First-principles data

fcc Ag, migration of the Pt(Ag)–V(Ag) pair, path: the lowest for long-range travel; r²SCAN; migration energy barrier 1.20 eV
a single Ir adatom on Ni(111) under 1.5% of biaxial tension; RPBE (remark: the same calculation in r2SCAN+rVV10 missed its lab check on metal adatoms); Eb of the adatom relative to the free atom (negative = bound) -4.577 eV
bare anatase TiO2(101), etch step *OH + *OH → *O + H2O(g) (H2O forming from OH and a neighbouring OH; once the site has reacted with 2 HBr), 1.16 nm² cell; HSE06-D3(BJ)//r2SCAN+rVV10 (remark: not checked against measurements; includes a rearrangement after desorption); desorption energy of the gas-phase product 0.71 eV
rearranged bare β-Si3N4(0001) after HF adsorption to a coverage of 0.7 nm⁻², cell area 1.50 nm²; r2SCAN+rVV10 (remark: from a provisional projection); mean ICOHP per F-Si bond, added F with 1 Si neighbors -9.00 eV; mean F-Si bond order (ICOBI) for added F bonded to 1 Si 0.68
hydroxyl-terminated monoclinic HfO2(-111) with 2.3 terminal and 2.3 bridged OH per nm², band of the bend of OH bonded to two Hf (the 2nd highest in wavenumber of 4 such; one mode per cell) at the reacting site after the step O-HfCl3* + H2O → O-HfCl2(OH)* + HCl (earlier: HfCl4 binds at O-H and loses Cl as HCl), simulation cell of 1.3 nm²; PBEsol (remark: not checked against measurements; the product may have lower forms; rough, from few k-points); total in-plane IR intensity per cell (both components added) 270 km/mol
orthorhombic Ni2Si in Pnma, No. 62, Al on the Si site; optB86b-vdW on r2SCAN geometries (remark: not checked against measurements); solution energy of Al relative to bulk Al and bulk Si -0.07 eV
5 Mo(C6H6)2(g) + 3 SiH4(g) → Mo5Si3(s) + 10 C6H6(g) + 6 H2(g); rev-vdW-DF2 (remark: this method missed its lab check, putting depositions too far uphill); electronic contribution to the reaction energy -11.02 eV; free energy of reaction, ΔGr, at 200 °C and a partial pressure of 1 bar for each gas -16.39 eV; free energy of reaction, ΔGr, at 300 °C and a partial pressure of 1 bar for each gas -17.48 eV; free energy of reaction, ΔGr, at 400 °C and a partial pressure of 1 bar for each gas -18.57 eV
cubic AlP in F-43m, No. 216, Zn_Al at the P core of the 30° Shockley partial dislocation, Burgers vector 1/6⟨112⟩, line along ⟨110⟩, glide plane (111), core structure: glide set, with its core atoms paired along the line, one defect per 15.5 Å of line; dielectric-dependent r2SCAN hybrid on r2SCAN geometries (remark: the same calculation in r2SCAN missed its lab check in Si; includes the potential of a charged line, which depends on the cell); Eb to the dislocation (q = -1, Eb > 0 attractive) 0.45 eV
amorphous SiO2 with a surface F coverage of 4.1 nm⁻², etch step (*O)3SiF + CF2(g) → (*O)2SiF-CF2-*O (CF2 inserting into the Si-O back bond), reactive Si starting with F, O, O, O neighbours at 1.56, 1.61, 1.62, 1.64 Å, losing its 1.62 Å bond, 1.45 nm² simulation cell; r2SCAN+rVV10 (remark: one patch of a glass that a learned potential made; one site of one small amorphous model; the surface is metastable, as it has a lower form; so low a frequency is only rough); ν_imag(TS) (lower bound) 73 cm⁻¹
amorphous InZnO_x (In/Zn = 1/3), Zn atom (bonded to 5 O; 3.86 Å from the defect) at an O vacancy with one H 2.5 Å away (charge -1; as H on metal; the missing O was bonded to 1 In and 3 Zn; the metals nearest to the vacant site are Zn at 1.5 Å, Zn at 1.7 Å, In at 2.1 Å, Zn at 2.1 Å and Zn at 3.1 Å); HSE06 on r2SCAN geometries (remark: such values missed their lab check; a learned potential made the glass; it may ionize in a larger cell; metals trap two of the electrons, and in HSE06 such forms are almost never as stable as charge +1; the sign means little, as η is near 1); ⁶⁷Zn quadrupole coupling C_Q (eQV_zz/h) 12.2 MHz
trigonal YOF, Pd on the Y site; r2SCAN with HSE06 band edges (remark: less sure for a partly filled d or f shell; the host's gap may be too narrow); charge-state transition level (-/2-) referenced to the VBM 4.13 eV; charge-state transition level (-/2-) under the CBM 2.51 eV; charge-state transition level (2-/3-) referenced to the VBM 5.02 eV; charge-state transition level (2-/3-) under the CBM 1.62 eV
tetragonal HfSiO4 in I4_1/amd, No. 141, K on the Hf site; r²SCAN; unpaired electron number in the q = +1 state 0.0; unpaired electron number in the q = -2 state 1; unpaired electron number in the q = -3 state 0.0
diamond cubic Si in Fd-3m, S on Si's site, charge +1, spin 1/2, about Td symmetry; DD-PBE0 on HSE06 geometries; net spin magnetization summed over all S sites 0.05 electrons; net spin magnetization summed over all Si sites 0.96 electrons
2H-AlN, Be-Sc pair (Be(Al)–Sc(Al)), charge 0, spin 1/2, about C1 symmetry, nucleus: Al with 4 N at 1.87 to 1.90 Å, 1.88 Å from the atom with the most spin, the lower in isotropic coupling's size of 2 such; HSE06 (remark: the isotropic part lacks core polarization); principal ²⁷Al hyperfine coupling of smallest magnitude -25.5 MHz; aluminum-27 A-tensor principal value ranked second by magnitude -28.3 MHz; largest-magnitude principal component of A(²⁷Al) -29.1 MHz
HfSiO4/Si(001), O vacancy (charge +2; 2.8 Å into the amorphous HfSiO4 from the interface; nearest its centre are O at 1.9 Å, Hf at 2.2 Å and O at 2.7 Å) in a stack; PBEsol on HSE06 geometries (remark: atoms' shifts narrowly missed their lab check; one small model of the interface); initial-state contribution to the defect-induced O 1s binding-energy shift of an atom 1.9 Å from the defect's center 1.73 eV; initial-state contribution to the defect-induced Hf 4f binding-energy shift of an atom 2.2 Å from the defect's center 1.27 eV; initial-state contribution to the defect-induced O 1s binding-energy shift of an atom 2.7 Å from the defect's center 0.79 eV; initial-state contribution to the defect-induced Hf 4f binding-energy shift of an atom 2.8 Å from the defect's center 0.84 eV; initial-state contribution to the defect-induced O 1s binding-energy shift of an atom 2.8 Å from the defect's center 0.54 eV; initial-state contribution to the defect-induced O 1s binding-energy shift of an atom 2.9 Å from the defect's center 1.23 eV
[Hf(C6H5O)(OH)5]2− in water, octahedral, singlet, ligand bound by 1 phenolic O; ligand, in any protonation state: phenolate; ωB97M-V/SMD//B3LYP-D4 with 12 explicit outer waters; total IAO charge on the outer water molecules -0.79 e